DFT results

According to HSE06-D3(BJ)//r²SCAN+rVV10, hexanethiol adsorbed on amorphous HfO2 with 6.7×10¹⁴ OH/cm² (lateral cell area: 1.19 nm²) (remark: not checked against measurements; one patch of a glass that a learned potential made) has an adsorption energy for molecular (undissociated) adsorption, negative if favorable of -1.46 eV. At the optB88-vdW//r²SCAN+rVV10 level, bis(dimethylamino)dimethylsilane adsorbed on a-MoO3 with 4.1 OH/nm² (Mo native oxide model) (lateral cell area: 1.46 nm²) (remark: not checked against measurements; an electron probably moves on adsorption; one patch of a glass that a learned potential made; the adsorbed molecule is an ion) shows an adsorption energy for molecular (undissociated) adsorption, negative if favorable of -1.32 eV. According to rev-vdW-DF2//r²SCAN+rVV10, triisobutylaluminium adsorbed on clean (110) facet of W (lateral cell area: 1.48 nm²) (remark: this method missed its lab check on desorption) has an adsorption energy for molecular (undissociated) adsorption, negative if favorable of -2.59 eV. According to ωB97M-V//r²SCAN+rVV10, aniline adsorbed on amorphous WO3 with 4.1 × 10¹⁴ OH/cm² (model of W native oxide) (lateral cell area: 1.46 nm²) (remark: not checked against measurements; one patch of a glass that a learned potential made) has an adsorption energy for molecular (undissociated) adsorption, negative if favorable of -1.07 eV. According to HSE06-D3(BJ)//r²SCAN+rVV10, trimethylindium adsorbed on a full inhibitor layer of (dimethylamino)trimethylsilane (bound by SiMe3(NMe2) + H* → SiC3H9* + C2H7N; 2.8 per nm²), less one molecule per cell, on amorphous SiO2 with 4.1×10¹⁴ OH/cm² (lateral cell area: 1.45 nm²) (remark: not checked against measurements; one patch of a glass that a learned potential made; the slab has a lower form) has an adsorption energy for molecular (undissociated) adsorption, negative if favorable of -0.71 eV. According to HSE06-D3(BJ)//r²SCAN+rVV10, hydridodimethylaluminium adsorbed on amorphous Si3N4 with 4.3×10¹⁴ cm⁻² NH2 and 4.3×10¹⁴ cm⁻² NH (lateral cell area: 1.16 nm²) (remark: not checked against measurements; one patch of a glass that a learned potential made; the slab has a lower form) has an adsorption energy for molecular (undissociated) adsorption, negative if favorable of -1.98 eV. At the optB88-vdW//r²SCAN+rVV10 level, MoCl5 adsorbed on a full inhibitor layer of methanethiol (bound by MeSH + OH* → CH3S* + H2O; 4.5 per nm²), less one molecule per cell, on amorphous Al2O3 with 7.2×10¹⁴ OH/cm² (lateral cell area: 1.11 nm²) (remark: not checked against measurements; includes a rearrangement of the surface; one patch of a glass that a learned potential made; the slab has a lower form) shows an adsorption energy for molecular (undissociated) adsorption, negative if favorable of -1.75 eV. At the optB88-vdW//r²SCAN+rVV10 level, RuO4 adsorbed on a full inhibitor layer of HCOOH (bound by HCOOH → CHO2* + ½ H2; 6.7 per nm²) on clean (111) facet of Cu (lateral cell area: 1.48 nm²) (remark: not checked against measurements; the inhibitors move aside, over an unknown barrier) shows an adsorption energy for molecular (undissociated) adsorption, negative if favorable of -1.10 eV. At the HSE06-D3(BJ)//r²SCAN+rVV10 level, H2O adsorbed on a full inhibitor layer of acetic acid (bound by AcOH + OH* → C2H3O2* + H2O; 5.7 per nm²) on (0001) surface of wurtzite CoO bearing 5.7 bridging OH groups per square nanometre, representing cobalt native oxide (lateral cell area: 1.40 nm²) (remark: r2SCAN+rVV10 missed its lab check on layers' densities and losses) shows an adsorption energy for molecular (undissociated) adsorption, negative if favorable of -0.57 eV. According to optB88-vdW//r²SCAN+rVV10, HfCl4 adsorbed on bare Ir(111) (1.02 nm² cell) (remark: not checked against measurements) has an adsorption energy for molecular (undissociated) adsorption, negative if favorable of -1.71 eV. According to RPBE//r²SCAN+rVV10, Hf(NO3)4 adsorbed on bare TiN(100) (1.16 nm² cell) (remark: not checked against measurements; a lower, reacted state exists; the adsorbed molecule has a nearly broken bond) has an adsorption energy for molecular (undissociated) adsorption, negative if favorable of -1.58 eV. According to rev-vdW-DF2//r²SCAN+rVV10, bis(ethylcyclopentadienyl)ruthenium adsorbed on amorphous Ta2O5 with 4.7×10¹⁴ OH/cm² (lateral cell area: 1.27 nm²) (remark: not checked against measurements; one patch of a glass that a learned potential made; the slab has a lower form) has an adsorption energy for molecular (undissociated) adsorption, negative if favorable of -1.19 eV. According to optB88-vdW//r²SCAN+rVV10, RuO4 adsorbed on a full inhibitor layer of trimethylamine (bound by NMe3 → C3H8N* + ½ H2; 3.2 per nm²) on bare Ru(0001) (1.57 nm² cell) (remark: not checked against measurements) has an adsorption energy for molecular (undissociated) adsorption, negative if favorable of -3.90 eV. At the optB88-vdW//r²SCAN+rVV10 level, bis(acetylacetonato)dioxomolybdenum adsorbed on a full inhibitor layer of (dimethylamino)trimethylsilane (bound by SiMe3(NMe2) → SiC5H14N* + ½ H2; 2.0 per nm²) on clean (110) facet of Mo (lateral cell area: 1.54 nm²) (remark: not checked against measurements; the inhibitors move aside, over an unknown barrier) shows an adsorption energy for molecular (undissociated) adsorption, negative if favorable of -3.23 eV. According to rev-vdW-DF2//r²SCAN+rVV10, butanethiol adsorbed on AlN(0001) with a mixed 3:1 NH2:NH3 termination, one group on every top Al atom (lateral cell area: 1.00 nm²) (remark: not checked against measurements; the polar slab has an unscreened field) has an adsorption energy for molecular (undissociated) adsorption, negative if favorable of -0.48 eV. At the optB88-vdW//r²SCAN+rVV10 level, SiH4 adsorbed on Si(100)-(2×1):H with one H per dimer atom (lateral cell area: 1.18 nm²) (remark: not checked against measurements) shows an adsorption energy for molecular (undissociated) adsorption, negative if favorable of -0.27 eV. According to r²SCAN+rVV10, tetrakis(dimethylamido)hafnium adsorbed on hydroxylated m-ZrO2(-111), bridging OH coverage 4.5 nm⁻² (lateral cell area: 1.33 nm²) (remark: not checked against measurements; includes a rearrangement of the surface) has an adsorption energy for molecular (undissociated) adsorption, negative if favorable of -2.99 eV. According to optB88-vdW//r²SCAN+rVV10, HfCl4 adsorbed on clean (111) facet of Rh (lateral cell area: 0.99 nm²) (remark: not checked against measurements; its electronic state is in doubt; r2SCAN+rVV10's magnetism here may be an artefact) has an adsorption energy for molecular (undissociated) adsorption, negative if favorable of -2.13 eV.